Simulation summary

orthorhombic SiCN₂H₅BrCl₂ in Pmm2 / rev-vdW-DF2 / longest C–X distance (X = first-shell neighbor): 1.092 Å
CSi7 in Pm / DFT-LDA / electronic DOS in a window of about ±0.2 eV centered on the Fermi energy: 0.078 states/eV per atom
monoclinic CSi₄ in C2 / GGA-PBEsol / volume per atom: 15.4 A^3/atom
trigonal Al₃ScO₆ in P3̄m1, -3% biaxial strain in the (0001) plane, other dimensions held / GGA-PBEsol / lowest zone-center optical phonon frequency (negative if imaginary): 142.2 1/cm / mean high-frequency relative permittivity: 3.650 / n_avg (long-wavelength limit, mean over directions): 1.910 / linear birefringence (e-ray index minus o-ray index): -0.076
orthorhombic AlInAsP in Pmm2 / PET-OMat-S (machine-learned potential) / volume per atom: 24.8 A^3/atom
hexagonal ZnTe in P6₃mc, +0.8% biaxial strain in the (0001) plane / PET-OMat-S (machine-learned potential) / strain energy: 1.081 meV per atom / average in-plane stress (tensile positive): 0.724 GPa
trigonal ordered Mg₀.₅Hg₀.₅Se in P3m1 / MACE-MPA-0 (machine-learned potential) / stiffness matrix element C44: 13.66 GPa / ν_VRH: 0.342 / speed of sound (longitudinal, polycrystalline): 3.378 km/s / vt (polycrystal): 1.656 km/s / Debye temperature (elastic): 180.1 K
IrCo2Cu2Al10 in P4mm, +3% biaxial strain in the (001) plane, other dimensions held / DFT-LDA / electronic DOS in a window of about ±0.4 eV centered on the Fermi energy: 0.456 states/eV per atom